DFT results

Crystal & Symmetry & System & Theory & Remark & Result \\
\hline
gas-phase reaction Si(CH3)3(OCH3) + SiH3NHSiH3 → Si(CH3)3(N(SiH3)2) + CH3OH & - & second reactant: a molecular model of an imide bridge; surface modeled: silicon nitride & ωB97X-D3(BJ) & - & ΔS_rxn at 298 K and 1 bar -26.4 J/(mol K); ΣZPE(products) − ΣZPE(reactants) 2.1 kJ/mol \\
gaseous ZrF4(thf)⁺ & - & doublet, in loosely held pieces, cation of: tetrafluoro(tetrahydrofuran)zirconium & ωB97X-D3(BJ) & - & minimum Zr-F distance 1.883 Å; Zr–O separation 4.230 Å \\
bare monoclinic HfO2(-111) & - & ordered monolayer of the sulfonic acid C10H5F17O3S (R-SO3H → RSO3* + H*, R = 1H,1H,2H,2H-perfluorodecyl, H* on a surface anion), 3.44 molecules per nm², 3 per cell & rev-vdW-DF2 & this kind of calculation missed its lab check & adlayer thickness from the outermost atom of the uncoated surface to that of the adsorbates, disregarding hydrogen 13.6 Å \\
amorphous Rh65N35 & - & melt-quenched & LDA on PBEsol geometries & some light atoms bonded to each other; partly a metal with trapped N2 molecules; not fully relaxed; a learned potential made the glass & DOS(EF) 0.77 states/(eV atom) \\
zinc-blende GaAs & F-43m & vacancy of Ga, charge 0, spin 3/2, about C3v symmetry, nucleus: As with 4 Ga at 2.45 to 2.47 Å, 7.96 Å from the atom with the most spin, mean of 3 alike & HSE06 & the isotropic part lacks core polarization; in a test radical the isotropic part was over 25% off the all-electron value & ⁷⁵As isotropic hfcc 7.50 MHz; axial hyperfine interaction parameter b for ⁷⁵As (where A∥ = a + 2b) 4.83 MHz \\
3C-SiC & F-43m & Cd on Si's site, charge +1, 3 unpaired electrons & PBEsol & from a small supercell, whose images affect the defect strongly & separation between the cadmium atom and each of its 4 nearest carbon atoms 2.16 Å \\
amorphous form of Ga₂O₃ & - & O atom (of a hydroxyl; neighbours Ga at 2.01 Å (which has 5 O), Ga at 2.07 Å (5 O); H at 0.974 Å; 0.97 Å from the defect) at interstitial H (charge +1; as a hydroxyl; nearest metals Ga at 2.5 Å, Ga at 2.6 Å, Ga at 2.6 Å, Ga at 3.2 Å and Ga at 3.3 Å) & LAK with a full core hole on r2SCAN geometries & such values missed their lab check; a learned potential made the glass & O K-edge XAS onset shift vs. the same atom in the defect-free structure 1.41 eV; shift in the center of gravity of the O K-edge absorption relative to the same atom without the defect 0.60 eV \\
2H-WS2 & P63/mmc & Ba on W's site, in the growth that favours it most, with chemical potentials relative to the elements of -4.69 eV for Ba and -2.36 eV for W & r2SCAN+rVV10 with HSE06 band edges & the defect may not keep this charge in a larger cell; not checked against measurements & formation energy in the +2 charge state with the Fermi level at the valence band maximum 8.55 eV \\
gaseous AlH3(OH2) & - & name: aquatrihydridoaluminium & ωB97X-D3(BJ) & - & min. Al-H distance (centre to ligand) 1.589 Å; center-to-ligand d_max(Al–H) 1.600 Å; Al–O separation 2.037 Å; angle subtended at Al by two H atoms 118 degrees; minimum H-Al-O angle 96 degrees; maximum H–Al–O valence angle 103 degrees \\
gaseous C6F12O & - & name: perfluoro(2-methyl-3-pentanone) & r2SCAN-D4//ωB97X-D3(BJ) & - & adiabatic IP 10.50 eV \\
the reaction Ir(CH2CHCHCH2)Cp(g) + 18 H2O(g) → Ir(s) + 9 CO2(g) + 47/2 H2(g) & - & - & RPBE//rev-vdW-DF2 & this method missed its lab check, putting depositions too far uphill & ΔEel for the reaction 5.95 eV; Gibbs free energy of reaction at 200 °C and 1 bar partial pressure of each gas -4.87 eV; Gibbs free energy of reaction at 300 °C and 1 bar partial pressure of each gas -6.28 eV; Gibbs free energy of reaction at 400 °C and 1 bar partial pressure of each gas -7.75 eV \\
layered hexagonal (held flat) Al0.83Sc0.17N with Y on 4.17% of the cation sites & - & stress-free, one quasi-random Al38Sc8Y2N48 cell & r2SCAN+rVV10 & not checked against measurements & a lattice parameter 3.387 Å; unit-cell parameter c 4.274 Å \\
clean Pt(111) surface & - & reaction Mo(NMe2)4 → Mo(NMe2)3* + NMe2* (Mo(NMe2)4 = tetrakis(dimethylamido)molybdenum), 1.07 nm² periodic slab model & r2SCAN+rVV10 & crowded by its periodic images; its electronic state is in doubt; other bonds change too & Bader charge on the reacting Pt atom in the transition state 0.19 e; Bader charge on the reacting Mo atom in the transition state 1.89 e; Bader charge on the reacting N atom in the transition state -0.97 e \\
isolated slab of 6 cation layers cleaved from bulk Fm-3m fluorite CeO₂ parallel to (100) & - & with 1 adsorbed NH₃ per face in a 29 Å² surface unit cell & one-shot HSE06 on r2SCAN+rVV10 orbitals and geometries & not checked against measurements; sensitive to the arrangement of H; one-shot gaps come out too wide in this compound; the k-mesh can miss a band edge & electron affinity (EA) based on the bulk conduction band edge, averaged over the top and bottom surfaces 2.48 eV \\
molybdenite (MoS₂) & P6₃/mmc & substitutional Pd impurity at the Mo site & DD-RSH-CAM & a less sure level; a lower state may be missing & zero-phonon line energy E_ZPL for capture of an electron by the defect with charge 0 0.92 eV; structural relaxation energy after a defect of charge 0 captures an electron 0.14 eV; mean energy of the phonons coupled to electron capture by a center of charge 0 25 meV; lower bound on the electron–phonon coupling strength (Huang–Rhys S) for electron capture at defect charge 0 5.5; classical electron capture barrier for charge state 0 1.10 eV; peak emission energy Eem for electron capture at charge 0 (if radiative) 0.78 eV \\
clean Si(001)-2×1, with one Ge atom in the nearest like top site that isn't bonded to the site & - & reaction AsH3(g) → AsH2* + H* (dissociative adsorption) at the two atoms of one dimer (bare Si and bare Si), 2.36 nm² cell & r2SCAN+rVV10 & not checked against measurements & E_ads before reaction (negative = bound) -0.99 eV; reaction energy ΔE, separated reactants → product -2.50 eV \\
Si(100)-(2×1) surface with one NH₂ and one H per dimer and all NH₂ groups aligned on one side of the row & - & reaction BuSH → SBu* + H* (by S-H scission, opening one of the surface's Si-Si bonds; BuSH = butanethiol), in-plane cell area 1.18 nm², pressure of the gas 10 Pa & transition-state theory on optB88-vdW//r2SCAN+rVV10 & r2SCAN+rVV10 missed its lab check on sticking probabilities; with estimated vibrations & log10 of the site-normalised net rate (s⁻¹) at 150 °C, parallel reactions not considered -14.3; log10 of the site-normalised net rate (s⁻¹) at 250 °C, parallel reactions not considered -12.0; log10 of the site-normalised net rate (s⁻¹) at 350 °C, parallel reactions not considered -10.4; log10 of the site-normalised net rate (s⁻¹) at 450 °C, parallel reactions not considered -9.7 \\
acid hydrolysis of the Si–N bond in the silicon nitride cluster model Si(OH)₃-NH₂ by H₃O⁺ in aqueous solution & - & 1 further explicit water, etchant at 1 mol/L, associative path & r2SCAN-D4/SMD//B3LYP-D4 & this method missed its lab check; with so few waters the separated reactants lie too high, so the etchant seems too reactive & ΔG of the reactant complex vs. separated reactants (25 °C) -30.2 kJ/mol; ΔG of TS1 for Si-O bond formation at 25 °C with respect to the separate reactants -20.1 kJ/mol; Gibbs free energy of the intermediate (adduct) relative to the separated reactants at 25 °C -29.1 kJ/mol; ΔG(TS2, Si–N cleavage + H transfer) vs. separated reactants at 25 °C 5.8 kJ/mol; ΔG of the product complex vs. separated reactants (25 °C) -91.5 kJ/mol \\
tetragonal lanthanum magnesium silicide LaMgSi₂ & I4₁/amd & r2SCAN-relaxed structure & PBEsol & - & G/A (ballistic) across (001) 0.141 ×10¹⁵ S/m²; G/A (ballistic) across (100) 0.252 ×10¹⁵ S/m²; G/A (ballistic) across (110) 0.250 ×10¹⁵ S/m²; G/A (ballistic) across (101) 0.253 ×10¹⁵ S/m²; G/A (ballistic) across (111) 0.250 ×10¹⁵ S/m² \\
gas-phase reaction Hf(OH)3 → Hf(OH)2 + OH & - & - & a collision-limit estimate on r2SCAN-D4//PBE0-D3(BJ) & not checked against measurements & upper limit of log10 k∞ (k∞ in s⁻¹) at 200 °C -43.2; upper limit of log10 k∞ (k∞ in s⁻¹) at 300 °C -32.8; upper limit of log10 k∞ (k∞ in s⁻¹) at 400 °C -25.6 \\
W on Ga's site with added F near the interface of amorphous SiO2 on amorphous InGaZnO4 (model 2) & - & 2.5 Å into the amorphous InGaZnO4 from interface 1 & HISS & one site in one model; includes a wider rearrangement of the stack; not checked against measurements & energy released on binding a free F atom, with the defect in charge state +2 both before and after 4.64 eV; binding energy of F relative to a free F atom (positive if bound), Fermi level at the VBM of amorphous InGaZnO₄ 1.38 eV; energy required to remove the F atom to a free atom, with the Fermi level at midgap of amorphous InGaZnO₄ 3.16 eV; energy gain on capture of a free F atom (positive if bound), Fermi level at the a-InGaZnO₄ conduction band minimum 5.30 eV \\
DB_Si (Ge2O back-bond configuration) near the Si₀.₇₅Ge₀.₂₅(001)/SiO₂/HfO₂ interface (Si₀.₇₅Ge₀.₂₅ at the in-plane lattice constant of Si) & - & 0.4 Å into the Si0.75Ge0.25 from interface 4, the lower (001) face of Si0.75Ge0.25 against SiO2, total charge 0, reaction: Si-H → bare Si + H on a nearby anion & RPBE & one path at one site in one model; the end is hardly a minimum; the products have a lower arrangement; the same calculation in HSE06 missed its lab check & ΔE_rxn 2.29 eV \\
cubic nickel silicide Ni₃Si & Pm-3m & Si-on-Ni antisite & LAK + defect scattering theory & not checked against measurements; may not be converged with the cell's size & Δρ0/c in the dilute limit 43.4 μΩ cm per at.% \\
first-order saddle point on the gas-phase ligand-exchange pathway from Ti(CH₃)Cl₃ + BH₃ to TiHCl₃ + BH₂CH₃ & - & via the spin-singlet route & ωB97X-D3(BJ) & - & B-C distance (forming bond) 2.70 Å; Mayer bond order (MBO) of the B–C bond being formed 0.09 \\
gas-phase reaction Ga(NEt2)3 + H2O → Ga(NEt2)2(OH) + HNEt2 & - & - & r2SCAN-D4//PBE0-D3(BJ) & not checked against measurements; the saddle lies below the separated products; the reactants first form a complex; the barrier from the reactants' complex may be much higher & single-step enthalpy of the transition state relative to separated reactants at 298 K -37.6 kJ/mol \\
the gas-phase ion-pair formation e⁻ + SnMe2I → SnMeI⁺ + CH3⁻ + e⁻ & - & - & CCSD(T)//ωB97X-D3(BJ) & not checked against measurements & 0 K thermochemical threshold energy 9.61 eV \\
clean (001) surface of C54-type TiSi₂ & - & MoCl5 adsorbed on a full inhibitor layer of trimethoxy(propyl)silane (bound by Si(nPr)(OMe)3 → SiC5H13O2* + CH3O*; 1.3 per nm²), less one molecule per cell,, 1.57 nm² periodic slab model & transition-state theory on r2SCAN+rVV10 & not checked against measurements; the slab has a lower form; with estimated vibrations & Arrhenius activation energy of molecular desorption at 400 °C 7.92 eV; base-10 logarithm of the Arrhenius A factor for non-dissociative desorption in s⁻¹ at 400 °C 19.4; 250 °C rate constant for desorption as the intact molecule, as log10(k/s⁻¹) -57.0; 400 °C rate constant for desorption as the intact molecule, as log10(k/s⁻¹) -39.9; 550 °C rate constant for desorption as the intact molecule, as log10(k/s⁻¹) -29.1 \\
(10-10) 180° domain wall in wurtzite Ga₀.₈₃₃In₀.₁₆₇N & - & inversion boundary IDB* with zigzag structure, one sample of random alloy disorder on 216 sites & LDA on r2SCAN+rVV10 geometries & not checked against measurements & σDW 316 mJ/m²; average domain wall migration barrier per unit area for a one-step advance of a flat wall 564 mJ/m² \\
zinc-blende InAs & F-43m & O on As's site, with the pure elements as reservoirs & HSE06 & not checked against measurements & defect formation energy at mid-gap -0.69 eV; thermodynamically stable charge state at EF = E_VBM + Eg/2 1 e; formation energy in the +1 charge state with the Fermi level at the valence band maximum -0.91 eV \\
F on O's site in amorphous In-Ga-Zn oxide (In:Ga:Zn = 1:1:4) & - & at an O site originally bonded to Ga at 1.84 Å, Zn at 1.92 Å, In at 2.17 Å, Fermi level at the conduction band minimum, against ½F2 and ½O2 & r2SCAN & a learned potential made the glass; not checked against measurements; one site in one model & defect formation energy E^f[X^q] for q = +1 -1.37 eV; defect formation energy E^f[X^q] for q = -1 0.19 eV \\
a-In-Ga-Zn-O (In:Ga:Zn = 2:1:2) containing an F_i defect & - & EF − E_CBM = 0, Δμ = 0 with respect to ½F₂ & DD-PBE0 & a learned potential made the glass; not checked against measurements & site-to-site standard deviation of the formation energy in charge state -1 0.23 eV \\
La-substituted wurtzite GaN (8.33% cation-site substitution) & - & (0001) growth plane, +2% biaxial strain, disorder represented by a single quasi-random Ga₄₄La₄N₄₈ supercell & r2SCAN+rVV10 & not checked against measurements & piezoelectrically stiffened longitudinal sound velocity along the c axis 7.32 km/s \\